DFT results

atomic F on the Si/Ti-terminated Ti5Si3(0001) surface, 2.1 F atoms/nm², most stable site by rev-vdW-DF2 (remark: not fully relaxed) => vibrational wavenumber of F in the frozen host (lowest of its three modes) 269 cm^-1, F vib. freq. (fixed host, 2nd highest of 3 modes) 295 cm^-1, F vib. freq. (fixed host, max. of 3 modes) 303 cm^-1
zinc blende GaP, oxygen–hydrogen defect pair (O_P–H_i), charge +2, Cs symmetry, local vibrational mode: the 3rd highest of 4, a bend or wag of H across its bond to O by r2SCAN meta-GGA => deuterium isotopic shift Δν in the harmonic approximation (D substituted for the defect H) -142.7 cm^-1, ν(H)/ν(D) (harmonic, H → D at the defect) 1.311, harmonic ¹⁶O → ¹⁸O isotope shift for the defect O atom -4.2 cm^-1
NH2N(ads) → NH2(ads) + N(ads) on the Rh(100) surface by rev-vdW-DF2 (remark: this method missed its lab check) => activation energy from the adsorbed reactant 0.65 eV
wurtzite GaN, silicon–nitrogen defect pair (Si_Ga–N_i), energetically preferred configuration in each charge state by DD-r2SCAN (remark: not checked against measurements) => lowest eigenvalue of the elastic dipole tensor in charge state +1, with the Fermi level at the VBM (positive for lattice expansion) 4.7 eV, elastic dipole tensor, middle principal component, q = +1, E_F at VBM, positive if the defect expands the lattice 6.8 eV, maximum eigenvalue of the elastic dipole tensor P_ij for q = +1 and E_F = E_VBM (positive = expansive) 16.5 eV